Computed values

formula, space group, case, theory, remark, formation energy [eV]
trigonal Ta2NbWC2, P3m1, "neutral Nb on the W site (NbW), supercell size: 24 atoms, reference: pure elements", PET-OMat-S (machine-learned potential), -, -0.71
tetragonal Ru2Ni3CuAl6, P4mm, "neutral Cu on the Ru site (CuRu) (site 2 of 2), supercell size: 48 atoms, reference: pure elements", r²SCAN, doubtful, 0.50
monoclinic Zr2Cu2Ga3, P2_1/m, "neutral native Ga interstitial (Ga_i), supercell size: 28 atoms, reference: pure elements", SOGGA, doubtful: it includes the strain energy of another functional's geometry, 0.62
WRh3, C2/m, "neutral N interstitial, 32-atom cell, Rh-rich", DFT-LDA, doubtful: it includes the strain energy of another functional's geometry, 0.06
orthorhombic Hf3Zr3CN5, Pmm2, "neutral O at an interstitial site (O_i), supercell size: 24 atoms, reference: pure elements", HSE, doubtful: it includes the strain energy of another functional's geometry, -0.03
rhombohedral Ga3Al4P7, R3, "neutral vacant Ga site (VGa), supercell size: 28 atoms, reference: pure elements", GGA-PBEsol, doubtful, 4.74
rhombohedral Zr6CrN7, R-3m, "neutral vacant Zr site (VZr) (site 2 of 3), supercell size: 42 atoms, reference: pure elements", GGA-PBEsol, doubtful: it relaxed to a cell whose proportions differ from the given one's by over 8%, 3.51
Ni3Cu, I4/mmm, "neutral Ni vacancy (site 2 of 3), 32-atom cell, Ni-rich", GGA-PBEsol, -, 1.54
tetragonal RhAl5, I4/mcm, "neutral vacant Al site (VAl) (2-fold site), in the aluminum-rich limit, using a cell of 48 atoms", r2SCAN+SOC, -, 1.75
Ga5Al2As3Sb4, Imm2, "neutral Ga-on-Sb antisite (next to 2 Al and 2 Ga), 28-atom cell, from the pure elements", r²SCAN, doubtful, 1.60
monoclinic Mg3RhZn8, Cm, "neutral vacant Zn site (VZn) (site 1 of 4), supercell size: 36 atoms, reference: pure elements", r²SCAN, -, 0.40
USiS, P4/nmm, "neutral S vacancy, 24-atom cell, from the pure elements", HSE, doubtful: it includes the strain energy of another functional's geometry, 4.03
monoclinic Ca3Cu4Si2, C2/m, "neutral native Si interstitial (Si_i), supercell size: 27 atoms, reference: pure elements", r²SCAN, -, 0.19
cubic YCu7O12, Im-3, "neutral vacant Cu site (VCu) (6-fold site), supercell size: 40 atoms, reference: pure elements", HSE, doubtful: it includes the strain energy of another functional's geometry, 3.20
trigonal silicon phosphide, P-3m1, "neutral native Si interstitial (Si_i), in the phosphorus-rich limit, using a cell of 36 atoms", rVV10, -, 3.12
rhombohedral Sc8Si3Te4Se, R-3m, "neutral native Si interstitial (Si_i), supercell size: 32 atoms, reference: pure elements", GGA-PBEsol, -, 2.40
Y6Rh5Ga, C2/m, "neutral C interstitial, 24-atom cell, from the pure elements", SevenNet-0 (machine-learned potential), -, 0.99
orthorhombic Mn5Co3, Cmmm, "neutral Mn on the Co site (MnCo) (next to 2 Co and 10 Mn), in the manganese-rich limit, using a cell of 32 atoms", r²SCAN, doubtful: it includes the strain energy of another functional's geometry, 0.67
GaAlPSb, P2/m, "neutral P-on-Sb antisite, 32-atom cell, from the pure elements", GGA-PBEsol, -, -0.85
Mg4CdZn3O8, P1, "neutral O vacancy (site 4 of 8), 32-atom cell, from the pure elements", GGA-PBEsol, -, 3.20
BaMoO3, P63/mmc, "neutral O vacancy (site 1 of 2), 40-atom cell, from the pure elements", r²SCAN, -, 6.08
rhombohedral TlCu2InCl6, R-3, "neutral He at an interstitial site (He_i), supercell size: 40 atoms, reference: pure elements", MS0, doubtful: it includes the strain energy of another functional's geometry, 0.07
trigonal TiPt2Se3Te3, P3m1, "neutral vacant Pt site (VPt) (next to 3 Se and 3 Te), supercell size: 36 atoms, reference: pure elements", rVV10, -, 2.48
triclinic thallium tin trichloride, P-1, "neutral native Sn interstitial (Sn_i), supercell size: 30 atoms, reference: pure elements", HSE, doubtful: it includes the strain energy of another functional's geometry, 1.90